DFT results

Pt2PdCo2 (Cmmm) by r2SCAN → B0 217 GPa
GaCo8Ca3SrKGe7 (001) (I4mm) by r2SCAN+rVV10 → surface formation energy 0.26 J m-2
IrSmSe3 (Pnma) by r2SCAN → atomic volume 21.5 Å³/atom
Sn2CsBr5 (112) (I4/mcm) by r2SCAN+rVV10 → surface formation energy 0.22 J m-2
CsGaH3 (P-3m1) by HSE06 → calculated lowest direct bandgap 3.67 eV, calculated band gap including spin-orbit coupling 3.10 eV
MnGeO7S (P-3) by HSE06 → calculated E_gap 2.55 eV
LiRh4In5 (C2/m) by HSE06 → calculated E_gap 0.00 eV
GaNi15CoY4Ca6Si3 (100) (P-1) by RPBE → RPBE E_ads(N2, molecular) -1.42 eV